r2SCAN run on Mg5ZnS2Te4 [P3m1], -1.2% biaxial strain in the (0001) plane finished: min. optical phonon freq. at Γ (imag. as negative) = 23.87 cm^-1
PBEsol run on PbCd3Se3Te [Pmm2], (010) plane strained biaxially by +3% finished: min. optical phonon freq. at Γ (imag. as negative) = 24.26 cm^-1, mean high-frequency relative permittivity = 7.920, long-wavelength index of refraction (isotropic average) = 2.814
HSE06 run on WRuCoPt [Pmmm] finished: min. optical phonon freq. at Γ (imag. as negative) = 84.92 cm^-1
PET-OMAD-S (machine-learned potential) run on InGa3PSb3 [P3m1] finished: min. optical phonon freq. at Γ (imag. as negative) = 28.89 cm^-1
HSE12+SOC run on A15 Nb3Rh finished: min. optical phonon freq. at Γ (imag. as negative) = 115.0 cm^-1
PBEsol run on Cd3HgS3Te [Pmm2] finished: min. optical phonon freq. at Γ (imag. as negative) = 19.65 cm^-1
HSE06 run on Rb2NaCaF6 [Fm-3m] finished: min. optical phonon freq. at Γ (imag. as negative) = -37.84 cm^-1
MACE-MPA-0 (machine-learned potential) run on Ce3CrN [Pm-3m], using the Ce3AlN cell parameters finished: min. optical phonon freq. at Γ (imag. as negative) = 58.74 cm^-1